chalcopyrite ZnSnAs2 in I-42d, tetragonal, Si at the As position, sublattice concentration 1/16 | r2SCAN | substitution energy: 1.45 eV
YCuO3 in Pbcm, orthorhombic, S at the O position (next to 2 Cu), sublattice concentration 1/24 | HSE06 | substitution energy: 2.23 eV
Hf2IrNi3Si4 in P-4m2, tetragonal, Al at the Ni position (8-fold site), sublattice concentration 1/12 | optB88-vdW (remark: doubtful: it includes the strain energy of another functional's geometry) | substitution energy: 0.66 eV
orthorhombic InS in Pnnm, orthorhombic, Pb at the S position, sublattice concentration 1/16 | optB86b-vdW (remark: doubtful: it includes the strain energy of another functional's geometry) | substitution energy: 3.17 eV
YNbN2 in P6_3/mmc, hexagonal, vanadium at the Nb position, sublattice concentration 1/8 | r2SCAN | substitution energy: 1.22 eV
A15 Mo3Pt in Pm-3n, Co substituting for Pt, 1 in 8 | MACE-MPA-0 (machine-learned potential) | substitution energy: 0.81 eV
SrMg3Cu8 in P3m1, trigonal, Cd at the Mg position (next to 12 Cu and 4 Mg), sublattice concentration 1/9 | r2SCAN | substitution energy: 0.29 eV
Ca3Pd2 in R-3, Hf substituting for Ca (14-fold site), 1 in 18 | vdW-DF-C09 (remark: doubtful: it includes the strain energy of another functional's geometry) | substitution energy: 0.27 eV
akimotoite (MgSiO3), W at the Mg position, sublattice concentration 1/14 | HSE06 (remark: doubtful: it includes the strain energy of another functional's geometry) | substitution energy: 8.16 eV
hexagonal TiB2, Sr at the Ti position, sublattice concentration 1/8 | PBEsol | substitution energy: 7.02 eV
SnBi4S7 in P-3m1, trigonal, As at the S position (site 2 of 4), sublattice concentration 1/21 | r2SCAN+rVV10 | substitution energy: 1.35 eV
YSc5InN7 in R3m, Ti substituting for Sc (site 2 of 5), 1 in 15 | r2SCAN+rVV10 (remark: doubtful: it includes the strain energy of another functional's geometry) | substitution energy: 0.65 eV
α-Sn, Mo on a lattice site, sublattice concentration 1/32 | PBEsol | substitution energy: 3.56 eV
PdAsO4 in I4_1md, tetragonal, Pb at the As position, sublattice concentration 1/6 | PBEsol | substitution energy: 1.22 eV
TaNb4VC3 in P3m1, trigonal, O at the C position (next to 3 Nb and 3 V), sublattice concentration 1/12 | PBEsol | substitution energy: -2.46 eV
CsRbAuP in P21/m, Ba substituting for Rb, 1 in 8 | SevenNet-l3i5+D3(BJ) (machine-learned potential) | substitution energy: -0.73 eV